Simulation summary

Compound	Symmetry	Case	Method	Remark	Result
CuAl	Pm-3m	+2.4% biaxial strain in the (001) plane	rSCAN	doubtful	energy relative to the unstrained cell -6.535 meV/atom
stannite-type Cu2ZnSnSe4	-	-2% biaxial strain in the (110) plane	LDA	-	energy relative to the unstrained cell 6.863 meV/atom; mean in-plane stress, positive in tension -2.455 GPa
LaPtSi2	R-3m	-	AM05	-	formation energy -0.98 eV/atom
MgPd2Ga	P4/mmm	-	GGA-PBEsol	-	lowest optical phonon at the zone centre (negative if imaginary) 100.4 cm⁻¹
TaRuCo	P6_3/mmc	-	HSE	-	volume 13.4 Å³/atom
AlGeP	P3m1	-	SCAN+rVV10	-	electron effective mass 0.35 m_e
LiAu2Sn	Fm-3m	-	vdW-DF-cx	-	volume 18.0 Å³/atom
Fr3CsPt2H4	Amm2	-	r²SCAN	-	formation energy -0.35 eV/atom
HfNi6Ge	P-6m2	-	HSE	-	formation energy -0.26 eV/atom
CuSc4AlTe8	P-42m	-	r²SCAN	-	electron effective mass 0.71 m_e
In4Ga3N2As5	R3m	-	PET-OMAD-S (machine-learned potential)	-	formation energy 0.08 eV/atom
SiS	Cmc21	-	r2SCAN+D3(BJ)	-	volume 22.0 Å³/atom
In2Ga3P4Sb	R3m	-	r2SCAN+D3(BJ)-ATM	-	formation energy -0.34 eV/atom
In4P3As	P3m1	-	GGA-PBEsol	without LO-TO splitting	highest zone-center phonon 326 cm-1
Ba5MgS6	C2/m	-	r²SCAN	-	density 4.093 g/cm³; mean distance to the nearest neighbour 2.992 Å; lattice constant a 7.670 Å; lattice constant b 13.28 Å; lattice constant c 7.636 Å; β of the conventional cell 109.6 °
Nb2Ti2CN3	P2/m	-	GGA-PBEsol	-	lowest optical phonon at the zone centre (negative if imaginary) 196.9 cm⁻¹; electron-phonon coupling constant λ 0.544; electrons' mean free path at 300 K 4.279 nm
VRuNiAu	Pmmm	-	PET-OMat-S (machine-learned potential)	-	volume 13.7 Å³/atom
Cs2CaS2	Ibam	-	r²SCAN	-	density 3.225 g/cm³; mean distance to the nearest neighbour 3.018 Å; lattice constant a 7.715 Å; lattice constant b 13.88 Å; lattice constant c 7.115 Å; mean distance from the S site to its 2 nearest neighbours 2.715 Å
BaV2O6	C222	-	HISS	-	volume 15.7 Å³/atom
LiAl2	Fm-3m	-	GGA-PBEsol	-	density of states within about 0.2 eV of the Fermi level 0.371 states/eV per atom; mean Fermi velocity 11.06 10⁵ m/s
CaAgPtGe2	I-4m2	-	BLYP	-	density of states within about 0.2 eV of the Fermi level 0.465 states/eV per atom
PbHg4S3Se2	C2/m	-	HSE	doubtful: it includes the strain energy of another functional's geometry	formation energy -0.17 eV/atom
K2Li2TeSe	Pmc21	-	r2SCAN+rVV10	-	formation energy -1.29 eV/atom
ZrNiCuAl	P6_3mc	-	LDA (VWN)	-	density of states within about 0.2 eV of the Fermi level 0.611 states/eV per atom